Simulation summary

RPBE ΔSCF on r²SCAN+rVV10 geometries run on clean Cu(100), Cl atom (in Cl5Si2; bonded to Si; Cl-Si 2.09 Å; one of 2 alike) of reacted Si2Cl6 (split into Cl5Si2 (on Cu) and Cl (on Cu)), surface coverage 0.99 nm⁻² (remark: its lab check passed, but had no case like this; other products may be lower) finished: core-level Cl 2p3/2 binding energy (from the Fermi level, calibrated to one measured line) = 199.03 eV
PBEsol ΔSCF on r²SCAN+rVV10 geometries run on hydroxylated anatase TiO2(001) surface (4.7 terminal OH/nm²), Cl atom (in AlCl2; bonded to Al; accepting an H bond from O; one of 2 alike) of the adsorbed product of the step O-H* + AlCl3 → O-AlCl2* + HCl, surface coverage 0.78 nm⁻² (remark: its lab check passed, but had no case like this; the real surface's full reconstruction is left out; the product may have lower forms) finished: core-level Cl 2p3/2 binding energy (from the vacuum level of the adsorbate-free surface, calibrated to one measured line) = 204.46 eV
r²SCAN ΔSCF on HSE06 geometries run on orthorhombic-phase (100) Hf0.5Zr0.5O2 on top of a-SiO2, added Cl atom (bonded to 1 Hf at 2.50 Å and 1 Zr at 2.50 Å with an angle of 104°; 0.1 Å into the amorphous SiO2 from the interface) at an O vacancy with added Cl (charge +1; 0.1 Å into the amorphous SiO2 from the interface) in a stack (remark: atoms' shifts narrowly missed their lab check; one small model of the interface; the alloy is an ordered stand-in) finished: core-level Cl 2p3/2 binding energy (from the valence band maximum of orthorhombic Hf0.5Zr0.5O2, calibrated to one measured line) = 196.63 eV
r²SCAN ΔSCF on HSE06 geometries run on HfO2/SiO2 on s-Si0.75Ge0.25(001) (pseudomorphic to Si), added Cl atom (bonded to 1 Si at 2.08 Å; 0.5 Å into the amorphous SiO2 from the Si0.75Ge0.25/SiO2 interface at the channel's lower face) at a Si dangling bond (backed by two Ge and one Si) with added Cl (charge 0; 0.1 Å into the Si0.75Ge0.25 from the Si0.75Ge0.25/SiO2 interface at the channel's lower face) in a stack (remark: atoms' shifts narrowly missed their lab check; one small model of the interface; the alloy is an ordered stand-in) finished: core-level Cl 2p3/2 binding energy (from the valence band maximum of Si0.75Ge0.25, calibrated to one measured line) = 198.86 eV